LiI(100) deposited on Mg$_3$NF$_3$(100) | r2SCAN+rVV10 | work of separation 0.655 J/m² | shortest distance across 2.13 Å | interface dipole 1.27 eV
Bi$_2$Se$_3$ monolayer/Ni(100) | r2SCAN+rVV10 (remark: the sheet didn't stay whole) | unrelaxed work of separation 4.43 J/m² | spacing 1.56 Å | work function of the contact 5.02 eV | change of vacuum level on adding the sheet -0.0784 eV